| crystal | symmetry | system | functional | result | expt. |
|---|---|---|---|---|---|
| KY3F10 | Fm-3m | - | r2SCAN0 | formation energy -4.41 eV/atom | - |
| Ta₂BN | Cmcm | - | Eliashberg theory (on r2SCAN's linear response, with PBEsol's spin-orbit correction) | Sommerfeld coefficient γ in r2SCAN, with any correction for spin-orbit coupling 3.86 mJ/(mol K²); superconducting temperature by anisotropic Eliashberg theory in r2SCAN, with any correction for spin-orbit coupling 7.6 K; electron-phonon coupling λ 0.57; superconducting temperature by isotropic Eliashberg theory 2.6 K; spread of the superconducting gap over the Fermi surface in r2SCAN, with any correction for spin-orbit coupling 176 %; London penetration depth without defects in r2SCAN, with any correction for spin-orbit coupling 52 nm | - |
| HgZnSe2 | I-42d | - | r2SCAN+rVV10 | bulk modulus 60 GPa | - |
| Ca₂CuZn₂P₃ | P6₃/mmc | - | r2SCAN+rVV10 | largest acousto-optic figure of merit for longitudinal sound 5.44 10⁻¹⁵ s³/kg; largest Brillouin figure n⁷p²/ρv 510 10⁻⁹ m² s/kg; change of the mean refractive index with pressure 3.50 10⁻³ per GPa; largest stress-optic coefficient 16.99 per TPa | - |
| Mo2GaC MAX phase | P63/mmc | - | r2SCAN, quasi-harmonic to first order | mean linear thermal expansion at 300 K by r2SCAN 7.6 10⁻⁶/K; mean linear thermal expansion from 300 to 1000 K by r2SCAN 8.42 10⁻⁶/K; mean Grüneisen parameter at 300 K by r2SCAN 1.68; thermal pressure coefficient at 300 K by r2SCAN 4.49 MPa/K | - |
| Ta₅W | C2/m | - | r²SCAN | magnetic moment 0.00 μB/atom | - |
| ThAl₄Si₂ | Cmmm | - | r²SCAN | bulk modulus 101 GPa | - |
| Y₄As₃ | I4̄3d | - | r2SCAN+D4 | bulk modulus 72 GPa | - |
| Sc4GeTe3 | C2/m | (31-1) surface | r²SCAN | work function 3.51 eV | - |
| Cd4TeSeS2 | I-4 | - | HSE06 | calculated least direct gap 1.68 eV; calculated band gap with spin-orbit coupling 1.55 eV | - |
| Mg3ZnO4 | Pm-3m | - | a fit to the RPA's screening (on r2SCAN's bands) | inverse range of the screening 1.46 Å⁻¹ | - |
| AgZn₂AlTe₄ | I4̄2m | - | r2SCAN+rVV10 | lattice thermal conductivity along a at 300 K by the Boltzmann equation in r2SCAN 4.65 W/(m K); lattice thermal conductivity along b at 300 K by the Boltzmann equation in r2SCAN 4.65 W/(m K); lattice thermal conductivity along c at 300 K by the Boltzmann equation in r2SCAN 4.22 W/(m K); free path beyond which half of the heat is carried at 300 K by the Boltzmann equation in r2SCAN 143.0 nm; mean lattice thermal conductivity with one isotope of each element at 300 K by the Boltzmann equation in r2SCAN 4.56 W/(m K); share of the heat-carrying phonons' scattering that is by four-phonon collisions at 300 K by the Boltzmann equation in r2SCAN 21.6 % | - |
| CaPdAlSi2 | I-4m2 | (101) surface | r²SCAN | surface energy 1.20 J/m2 | - |
| NaV₃O₇ | Pmmn | gap: HSE06, wavelength: 193, period: 100, width: 30, height: 150 | r2SCAN+U with the gap of HSE06, with independent particles | film's refractive index n at 193 nm 2.59; film's extinction coefficient k at 193 nm 0.75 | - |
| BiRuO₅ | P1 | - | Meep, on r2SCAN+rVV10 with the gap of HSE06 | wire-grid extinction ratio at 365 nm 11.7 dB; wire-grid transmittance at 365 nm 70 % | - |
| Ti4VGe3 | I4/mcm | - | r²SCAN | volume 15.4 Å³/atom | - |
| Ba2InNbO6 | Fm-3m | - | r²SCAN | magnetic moment 0.00 μB/atom | - |
| Y₂Sc₂Hg₂O | I4/mmm | - | HSE06 | free path beyond which half of the heat is carried at 300 K by the Boltzmann equation in HSE06 49.1 nm; share of the heat-carrying phonons' scattering that is by four-phonon collisions at 300 K by the Boltzmann equation in HSE06 6.1 % | - |
| Ag₂InBSe₄ | I4̄ | - | r2SCANh | volume 23.4 Å³/atom | - |
| (101)-oriented Ca₂Si₂As₃P surface | C2 | - | r²SCAN | surface energy 0.67 J/m2 | - |
| CdAlSbTe | R3m | - | Boltzmann equation in r2SCAN | share of the lattice thermal conductivity that is tunnelling between modes at 300 K by the Boltzmann equation in r2SCAN 1.00 %; ratio of the best direction's lattice thermal conductivity to the worst's at 300 K by the Boltzmann equation in r2SCAN 1.39; lattice thermal conductivity in its worst direction at 300 K by the Boltzmann equation in r2SCAN 7.01 W/(m K); mean width of the phonons, as a share of their frequency, at 300 K by the Boltzmann equation in r2SCAN 0.90 %; mean lattice thermal conductivity at 300 K by the Boltzmann equation in r2SCAN 8.84 W/(m K) | - |
| Sr(SH)Br | P6₃mc | - | r2SCAN+rVV10 | bulk modulus 25 GPa | - |
| α-tellurium(IV) oxide | P4₁2₁2 | - | HSE06 | formation energy -0.93 eV/atom | formation enthalpy = -325.5 kJ/mol (298 K) |
| Na₃In₂Sn | I4₁/amd | - | r²SCAN | density 4.53 g/cm³; energy above competing phases 64 meV/atom; cohesive energy 2.08 eV/atom; states at Fermi level 0.43 per eV per atom | - |